Q: What does PBEsol give for FeMn<sub>3</sub>Pd<sub>2</sub> (space group P4/mmm, no. 123)?
A: The average volume per atom is 13.0 Å³/atom.

Task: estimate the HSE12s result for PtSi<sub>4</sub> (space group Ccce, no. 68) (P = 2.5 GPa).
Answer: electronic density of states near the Fermi level (within about 0.2 eV) 0.062 states/eV per atom

Task: estimate the LDA (VWN) result for Al<sub>3</sub>MnNiPtZr<sub>3</sub> (space group P-6, no. 174).
Answer: calculated band gap 0.00 eV

Task: estimate the PET-OMat-S (machine-learned potential) result for Cu<sub>3</sub>S<sub>5</sub>SeY<sub>3</sub> (space group P31m, no. 157).
Answer: average volume per atom 20.9 Å³/atom

Q: What does LDA give for triclinic ordered Cs0.5Rb0.5CdSb0.5As0.5 (space group P1, no. 1) (remark: doubtful: it includes the strain energy of another functional's geometry)?
A: The energy per atom referenced to the Imm2 atomic arrangement is -0.330 meV per atom.

Task: estimate the PET-OMAD-S (machine-learned potential) result for Cu<sub>2</sub>Pd<sub>3</sub>W (space group P4/mmm, no. 123) (+1% biaxial strain parallel to (001)).
Answer: energy relative to the unstrained structure 1.485 meV per atom and mean biaxial stress (tension positive) 1.779 GPa

Q: What does PET-MAD-S 1.6 (machine-learned potential) give for AsAuC<sub>2</sub>Ta<sub>4</sub> (space group P-6m2, no. 187)?
A: The Hill shear modulus is 92.10 GPa, the Hill-averaged Young's modulus is 240.2 GPa, the c<sub>11</sub> is 307.8 GPa, the c<sub>12</sub> is 114.5 GPa, the c<sub>13</sub> is 173.3 GPa and the c<sub>33</sub> is 310.6 GPa.

Q: What does HSE06+D3 give for C<sub>8</sub>H<sub>8</sub>O<sub>2</sub>Te<sub>2</sub> (space group P-1, no. 2) (+0.5% biaxial strain parallel to (001))?
A: The average volume per atom is 12.5 Å³/atom.

Q: What does r2SCAN+rVV10 give for GaSbSeTe<sub>2</sub> (space group R3m, no. 160)?
A: The electronic density of states near the Fermi level (within about 0.2 eV) is 0.104 states/eV per atom.

Q: What does PET-OMat-S (machine-learned potential) give for Ru<sub>7</sub>Zr (space group Fm-3m, no. 225)?
A: The Hill shear modulus is 117.4 GPa, the Hill-averaged Young's modulus is 306.4 GPa, the c<sub>11</sub> is 357.7 GPa, the c<sub>12</sub> is 213.9 GPa, the c<sub>44</sub> is 163.0 GPa and the Hill-averaged Poisson ratio is 0.305.

Task: estimate the PET-MAD-S 1.6 (machine-learned potential) result for Al<sub>5</sub>Ir<sub>6</sub>Zn (space group Cmmm, no. 65).
Answer: average volume per atom 13.4 Å³/atom

Q: What does PET-OMat-S (machine-learned potential) give for CuAl3As2S2 (space group P-4m2)?
A: The wavenumber of the lowest-lying optical phonon at the Brillouin zone centre (negative if imaginary) is 72.83 cm-1.